crystal, system, functional, remark, enthalpy of reaction at 298 K [eV]
"conversion of one MoI4(g) with 2 HCHO(g) to Mo(s), releasing 2 CO(g) and 4 HI(g)", -, ωB97M-V with measured sublimation enthalpies, this method missed its lab check, -0.32
the reaction Ru(CH2CHCHCH2)(PhEt)(g) + 16 CH3CH(CH3)OH(g) → Ru(s) + 16 CH3C(CH3)O(g) + 12 CH4(g), PhEt: ethylbenzene, ωB97M(2) with measured sublimation enthalpies, the same calculation in ωB97M-V missed its lab check, -1.70